Q: What does PBEsol give for orthorhombic NiPtIrHf [Pmmm, orthorhombic] (constrained to the TiIrPtNi lattice)?
A: The net magnetic moment μ is 0.00 μB/atom.

Q: What does WC give for tetragonal Zn2BeMnO4 [I-42m, tetragonal] (constrained to the MgBeZn2O4 lattice)?
A: The net magnetic moment μ is 0.62 μB/atom.

Task: estimate the vdW-DF-cx result for BaMnNiAs2 [F222].
Answer: net magnetic moment μ 0.57 μB/atom

Q: What does AM05 give for Heusler MnIr2Al [Fm-3m]?
A: The net magnetic moment μ is 1.00 μB/atom.

Q: What does PBEsol give for tetragonal NdLaBa2N2 [P4mm, tetragonal]?
A: The net magnetic moment μ is 0.50 μB/atom.

Task: estimate the HSE06 result for rhombohedral Mn6MgSe5Te2 [R3m, rhombohedral] (remark: not the ground state).
Answer: net magnetic moment μ 2.14 μB/atom

Task: estimate the PBEsol result for orthorhombic AlMn2Sc2 [Immm, orthorhombic].
Answer: net magnetic moment μ 0.07 μB/atom

Task: estimate the optB88-vdW result for SrMn2NAs [Cmcm].
Answer: net magnetic moment μ 0.00 μB/atom

Q: What does LDA give for hexagonal FeSi [P6/mmm, hexagonal]?
A: The net magnetic moment μ is 0.50 μB/atom.
As measured, FeSi (phase not stated) has a saturation moment per atom of 0.1 μB (5 K, disordered alloy, per Fe atom, magnetisation measurements).

Q: What does TM give for orthorhombic Ga3Ni3Co3ZrHf2 [Imm2, orthorhombic]?
A: The net magnetic moment μ is 0.44 μB/atom.

Q: What does HSEsol give for GdSnN [P4/nmm] (at 1 GPa)?
A: The net magnetic moment μ is 2.19 μB/atom.

Task: estimate the r²SCAN+rVV10 result for tetragonal Ag2FePd3 [P4/mmm, tetragonal].
Answer: net magnetic moment μ 0.66 μB/atom

Q: What does PBEsol+SOC give for tetragonal Ir5Co [P4/mmm, tetragonal]?
A: The net magnetic moment μ is 0.24 μB/atom.

Q: What does AM05 give for trigonal Mn3HgSe3Te [P3m1, trigonal] (remark: not the ground state)?
A: The net magnetic moment μ is 1.87 μB/atom.

Q: What does LDA give for tetragonal GaCo2Ta [I4/mmm, tetragonal]?
A: The net magnetic moment μ is 0.39 μB/atom.

Q: What does LDA give for cubic CuPdRb2F6 [Fm-3m, cubic]?
A: The net magnetic moment μ is 0.00 μB/atom.